DFT results

Intact adsorbed TiCl4 on amorphous Al2O3 with 7.2 F per nm² (coverage 0.90 per nm²) was studied in r2SCAN on r2SCAN+rVV10 geometries (remark: one small patch, and a learned potential made the glass; the surface is metastable, as it has a lower form; partly dissociated, with a bond stretched by over 18%; a bond of the surface opens), where its E_vac(with adsorbate) − E_vac(without adsorbate) equals 0.15 eV.
Intact adsorbed AlMe3 on a-SiO2 with OH coverage of 4.1 nm⁻² (at a coverage of 0.69/nm²) was studied in r2SCAN on r2SCAN+rVV10 geometries (remark: one small patch, and a learned potential made the glass; the surface is metastable, as it has a lower form; at best metastable, as a reacted form is lower), where its E_vac(with adsorbate) − E_vac(without adsorbate) equals 0.50 eV.